| Formula | Space group | System | Method | Remark | Result | experiment |
|---|---|---|---|---|---|---|
| CdBH<sub>5</sub> | #15 | at the lattice parameters of ZnBH<sub>5</sub> | GGA-PBEsol | - | hole mass (harmonic mean over directions) 0.648 m_e | - |
| ZnAl4P4S | R3m | - | GGA-PBEsol | - | hole mass (harmonic mean over directions) 0.435 m_e | - |
| CB4Cl6O | R3m | +4.5% shear strain between [11-20] and [0001] | r2SCAN+D3(BJ) | doubtful: the result may have an error that comes from the set-up or the analysis | hole mass (harmonic mean over directions) 3.864 m_e | - |
| C<sub>22</sub>H<sub>24</sub>Te<sub>4</sub> | #2 | - | TASK | - | hole mass (harmonic mean over directions) 3.575 m_e | - |
| BeCd<sub>2</sub>Se<sub>2</sub>Te | #156 | - | GGA-PBEsol | - | hole mass (harmonic mean over directions) 0.225 m_e; shear modulus (Hill average) 19.99 GPa; Young's modulus (Hill average) 53.34 GPa; elastic constant C11 80.57 GPa; elastic constant C12 36.79 GPa | - |
| Zn<sub>3</sub>STe<sub>2</sub> | #1 | - | r²SCAN | doubtful | hole mass (harmonic mean over directions) 0.453 m_e | - |
| Nb2Re2S7Te | Pm | - | rVV10 | - | hole mass (harmonic mean over directions) 1.073 m_e | - |
| MgBe<sub>3</sub>Ge<sub>4</sub>P<sub>8</sub> | #5 | -2.25% biaxial (001) strain at constant perpendicular cell length | GGA-PBEsol | - | hole mass (harmonic mean over directions) 0.311 m_e; mean in-plane stress, positive in tension -5.042 GPa | - |
| Be3HgS4 | P-43m | on the lattice of Be3HgSe4 | SCAN | - | hole mass (harmonic mean over directions) 0.485 m_e | - |
| SrPtF<sub>6</sub> | #225 | (001) plane strained biaxially by +1.5% | DFT-LDA | doubtful | hole mass (harmonic mean over directions) 6.121 m_e | - |
| SrCuSF | #129 | -3.6% [001] uniaxial strain, lateral dimensions fixed | GGA-PBEsol | doubtful | hole mass (harmonic mean over directions) 0.852 m_e | - |
| Zr<sub>2</sub>SOH<sub>2</sub>Br<sub>2</sub> | #6 | - | r2SCAN+rVV10 | - | hole mass (harmonic mean over directions) 1.023 m_e; median energy of the optical transitions 5.976 eV | - |
| Ba<sub>3</sub>ZrTi<sub>2</sub>O<sub>9</sub> | #38 | +1% biaxial (001) strain at constant perpendicular cell length | GGA-PBEsol | doubtful | hole mass (harmonic mean over directions) 1.369 m_e | - |
| Mg<sub>2</sub>Hg<sub>2</sub>ZnSe<sub>5</sub> | #119 | - | r²SCAN | - | hole mass (harmonic mean over directions) 0.312 m_e | - |
| Cu3Al2GaSe6 | C2 | - | r2SCAN+D3(BJ)-ATM | - | hole mass (harmonic mean over directions) 0.466 m_e | - |
| C<sub>2</sub>As<sub>2</sub>F<sub>12</sub>N<sub>2</sub>Te<sub>4</sub> | #14 | under 3 GPa | r2SCAN+D4 | doubtful | hole mass (harmonic mean over directions) 2.307 m_e | - |
| trigonal Se | #152 | uniaxial strain ε = +1.5% along [11-20] | r2SCAN+D3(BJ) | doubtful | hole mass (harmonic mean over directions) 0.392 m_e | unstrained Se (trigonal, P3121): hole mass 1.4 m_e (density-of-states) |
| C<sub>6</sub>H<sub>4</sub>ClNO | #4 | - | rev-vdW-DF2 | doubtful | hole mass (harmonic mean over directions) 2.954 m_e | - |
| Pb2AlTaO6 | Fm-3m | - | HLE17 | - | hole mass (harmonic mean over directions) 0.560 m_e; median energy of the optical transitions 6.838 eV | - |
| Na<sub>2</sub>AgPS<sub>4</sub> | #82 | - | GGA-PBEsol | - | hole mass (harmonic mean over directions) 1.117 m_e | - |
| Rb<sub>2</sub>CsNbO<sub>4</sub> | #40 | - | DFT-LDA | - | hole mass (harmonic mean over directions) 2.474 m_e | - |
| NaCaLuH<sub>6</sub> | #174 | (11-20) plane strained biaxially by -0.8% | r2SCAN+rVV10 | doubtful | hole mass (harmonic mean over directions) 1.687 m_e | - |
| YVNi<sub>2</sub>Sn<sub>2</sub> | #160 | - | r²SCAN | - | hole mass (harmonic mean over directions) 1.105 m_e | - |
| Mg<sub>4</sub>CdHgSe<sub>6</sub> | #1 | - | GGA-PBEsol | doubtful | hole mass (harmonic mean over directions) 0.376 m_e | - |
| Ca<sub>2</sub>TeF<sub>2</sub> | #164 | -1.5% biaxial (11-20) strain at constant perpendicular cell length | vdW-DF2 | doubtful | hole mass (harmonic mean over directions) 0.695 m_e | - |
| C<sub>10</sub>H<sub>22</sub>MgN<sub>4</sub>O<sub>16</sub>P<sub>4</sub> | #2 | under 4 GPa | DFT-LDA | - | hole mass (harmonic mean over directions) 3.122 m_e | - |
| CaSF | #12 | - | HSEsol+SOC | doubtful | hole mass (harmonic mean over directions) 3.811 m_e | - |
| C<sub>14</sub>H<sub>4</sub>S<sub>12</sub> | #2 | (010) plane strained biaxially by -1.2% | rVV10 | doubtful | hole mass (harmonic mean over directions) 1.615 m_e | - |
| Si<sub>4</sub>AsN<sub>3</sub>O<sub>2</sub> | #9 | P1 ordered phase, 31% dissimilar pairs | SCAN | - | hole mass (harmonic mean over directions) 1.968 m_e | - |
| Cd<sub>2</sub>CrAl<sub>3</sub>O<sub>8</sub> | #166 | at the lattice parameters of Zn<sub>2</sub>CrAl<sub>3</sub>O<sub>8</sub> | GGA-PBEsol | doubtful | hole mass (harmonic mean over directions) 6.239 m_e | - |
| K<sub>2</sub>ZnCl<sub>2</sub>Br<sub>2</sub> | #139 | - | r²SCAN | doubtful | hole mass (harmonic mean over directions) 1.775 m_e | - |
| LiTaRhTl | #216 | - | GGA-PBEsol | - | hole mass (harmonic mean over directions) 0.402 m_e; shear modulus (Hill average) 60.72 GPa; Young's modulus (Hill average) 161.5 GPa; elastic constant C11 204.4 GPa; elastic constant C12 134.6 GPa | - |